First-principles data

PBE+D3(BJ) predicts that tetragonal Cs2AuSbBr6 in P4/mmm (fixed Cs2AuSbI6 cell) has a calculated Eg of 0.00 eV. rev-vdW-DF2 gives rhombohedral GeMo2SnTe6 in R3 (ε_biax = -1.5% in the (0001) plane) a (0001) out-of-plane strain of 2.423 %. DFT-PBEsol predicts that cubic LiRhIn2 in Fm-3m has a cell volume per atom of 16.6 Å3/atom. MACE-MPA-0 (machine-learned potential) gives Ag2CuSn in I-4m2 a cell volume per atom of 17.8 Å3/atom. DFT-HSE06 predicts that CdZnTe2 in P3m1 has a calculated Eg of 1.47 eV. PET-OMat-S (machine-learned potential) predicts that CuPt-ordered GaAlAs2 (at 1 GPa) has a cell volume per atom of 23.3 Å3/atom. DFT-PBEsol gives monoclinic Ta3W2C5 in C2/m a shortest center-to-vertex distance in the Ta coordination polyhedron of 2.186 Å and a distance from Ta to its farthest first-shell neighbor of 2.228 Å. DFT (LDA) gives rhombohedral Cs2ClI in R-3m (remark: without LO-TO splitting) a maximum zone-center phonon frequency (no LO-TO splitting) of 115 cm-1. rVV10 gives trigonal Hf3TaSe7Te in P3m1 (uniaxial strain ∥ [0001]: +1.5%) an a of 3.746 Å, a unit-cell parameter c of 25.60 Å, a density ρ of 7.455 g/cc, a nearest-neighbor distance averaged over all atoms of 2.706 Å, a shortest center-to-vertex distance in the Se coordination polyhedron of 2.671 Å and a distance from Se to its farthest first-shell neighbor of 2.699 Å. rSCAN gives Ru in Fm-3m an electronic DOS in a window of about ±0.2 eV centered on the Fermi energy of 1.049 states/eV per atom, an average band velocity magnitude at EF of 7.085 10⁵ m/s, a VRH shear modulus G of 192.6 GPa, a Young's modulus (Voigt–Reuss–Hill average) of 484.4 GPa, a C11 of 502.9 GPa and a C12 of 247.7 GPa. Experimentally, Ru (P63/mmc) has a shear modulus of 175 GPa (298 K) and a Young's modulus of 431.49 GPa (polycrystal, 298 K). DFT-PBE predicts that rhombohedral yttrium chromite in R3c (remark: doubtful) has an effective mass of electrons of 1.13 m_e. DFT (LDA) predicts that Ti2ZrC3 in I4/mmm has an electronic DOS in a window of about ±0.2 eV centered on the Fermi energy of 0.143 states/eV per atom. SCAN predicts that Pd2Ag7Cu3Sn4 in Pm (-3.6% uniaxial strain along [001], other dimensions held) has a calculated Eg of 0.00 eV. DFT-PBE predicts that inverse perovskite Ca3SnO (remark: doubtful: it includes the strain energy of another functional's geometry) has a ΔEf of -1.59 eV per atom. DFT-PBE predicts that BaAs2 in P6/mmm (on the lattice of BaSi2) has an electronic DOS in a window of about ±0.2 eV centered on the Fermi energy of 0.336 states/eV per atom. DFT-r2SCAN predicts that cubic KYHf2O6 in Fm-3m has an effective mass of electrons of 0.56 m_e. DFT-PBEsol gives In2GaAl2As5 in Imm2 a harmonic mean of the directional hole effective masses of 0.096 m_e. DFT-r2SCAN predicts that triclinic LiMn8O16 in P1 has a net spin moment of 1.00 μB per atom. DFT-PBE gives orthorhombic InAl3P2As2 in Pmm2 (+3% biaxial (010) strain at constant perpendicular cell length) a calculated direct band gap of 1.212 eV. vdW-DF-cx gives orthorhombic NbZr2O6 in Immm (at 4 GPa) a calculated Eg of 0.00 eV. DFT-r2SCAN predicts that rhombohedral Ru4GeSi3 in R3 (uniaxial strain ∥ [0001]: -0.75%) has a ΔE vs. the undeformed cell of 0.825 meV per atom and an applied uniaxial stress (σ > 0 for tension) of -2.595 GPa. optB88-vdW gives monoclinic Ti2MoIrSi4 in Pm (remark: doubtful: the average over energy may be far from the value at the Fermi level itself, and can even change the other way) an electronic DOS in a window of about ±0.2 eV centered on the Fermi energy of 0.550 states/eV per atom. MACE-MPA-0+D3(BJ) (machine-learned potential) predicts that orthorhombic BaCaTi2O6 in Imm2 has a cell volume per atom of 12.2 Å3/atom. DFT-PBEsol gives trigonal Co2NiSi6 in P-3m1 (ε_biax = -0.5% in the (0001) plane) an a of 3.740 Å, a unit-cell parameter c of 9.294 Å, a density ρ of 5.090 g/cc, a nearest-neighbor distance averaged over all atoms of 2.283 Å, a shortest center-to-vertex distance in the Ni coordination polyhedron of 2.310 Å and a distance from Ni to its farthest first-shell neighbor of 2.360 Å.